Ir3Te2Se4 [Cm] by LDA (VWN) (remark: doubtful: it includes the strain energy of another functional's geometry) => energy of mixing from IrTe2 and IrSe2 in the C2/m structure 2.260 meV/atom